At the DFT-PBEsol level, Ca2Pt4Zn3Sn (space group No. 115) shows a density of states within about 0.4 eV of the Fermi energy of 0.365 states/eV per atom.